Simulation summary

aqueous [GeOF2]²⁻, trigonal pyramidal, singlet by B3LYP-D4/C-PCM with 12 explicit outer waters -> mean bond length from Ge to F 1.973 Å, mean bond length from Ge to oxo 1.781 Å, number of hydrogen bonds donated to the outer waters 0.00, number of hydrogen bonds accepted from the outer waters 6